Computed values

DD-PBE0 on HSE06 geometries run on zinc blende GaAs, pair made of nitrogen substituting for arsenic and silicon substituting for gallium, charge 0, spin 1/2, about Cs symmetry, nucleus: Ga with 4 As at 2.45 to 2.48 Å, 7.59 Å from the atom with the most spin, mean of 2 alike (remark: this charge is never the stable one; probably depends on the cell's size) finished: atomic spin population (Voronoi partitioning) = 0.017 electrons
DD-r²SCAN run on HfO2 [Pca21], nitrogen substituting for oxygen, on the O site with 4 Hf neighbours at a mean 2.18 Å, net spin 0 μB at charge +5 and 1 μB at charge +4, in a metastable form at charge +4 (remark: it has rearranged away from the named sites; one charge is never the lowest (negative U); an unsure charge correction; a lower structure may be missing) finished: transition level (5+/4+) above Ev = 4.23 eV, transition level (5+/4+) below Ec = 2.64 eV
RPBE run on Ag at the Σ5 (310)[001] symmetric tilt grain boundary in bcc Mo, 1.27 solute atoms per nm² (remark: the same calculation in r2SCAN missed its lab check) finished: ΔE_seg of the lowest-energy segregation site vs. the most stable bulk Mo site (negative = favourable) = -0.70 eV
r²SCAN+rVV10 run on unpassivated CaO(100) surface, reaction Ca* + 2 HCl(g) + 2 NH3(g) → Ca vacancy holding 2 H + CaCl2(NH3)2(g) at a top Ca atom (originally bonded to 5 O), 1.37 nm² cell (remark: not checked against measurements) finished: overall reaction energy, normalized per atom removed = -1.93 eV